Computed values

MoCrNiIr [Pmmm] by r2SCAN meta-GGA => resistivity–mean free path product along the worst axis 11.0 ×10⁻¹⁶ Ω m², transport spin polarisation -17 %